DFT results

Crystal & Space group & Theory & Remark & E$_{form}$ [eV atom⁻¹] \\
\hline
orthorhombic Zn$_{7}$MgSeTe$_{7}$ & Pmm2, No. 25 & DFT-r2SCAN & - & -0.7 \\
orthorhombic Sn$_{3}$ScMg$_{2}$ & Cmmm, No. 65 & r2SCAN-L & doubtful: it includes the strain energy of another functional's geometry & -0.2 \\
tetragonal Pd$_{4}$W$_{3}$V$_{5}$ & I4mm, No. 107 & DFT-PBEsol & - & -0.1 \\
monoclinic OsCs$_{2}$O$_{2}$F$_{4}$ & C2/m, No. 12 & DFT-PBEsol & - & -2.1 \\